Within r2SCAN, AlPO4 (space group P63mc) (remark: signs depend on the cell's orientation) is found to have a second harmonic generation (SHG) coefficient d33 of -0.22 pm/V and a second harmonic generation (SHG) coefficient d31 of 0.13 pm/V.
Within r2SCAN+U, CaFe2Si4O12 (space group C2) (at 300 K) is found to have a lattice thermal conductivity along the a axis of 5.0 W/m-K, a κL along b of 4.7 W/m-K and a lattice part of the thermal conductivity along c of 6.7 W/m-K.
Within r2SCAN, Ba₂PN₃ (space group P1̄) is found to have a specific isochoric heat capacity cv at T = 298 K of 0.322 J/(g K).
Within r2SCAN, Pd7Ga3 (space group C2/m) (remark: without LO-TO splitting) is found to have a top zone-centre optical mode of 222 1/cm.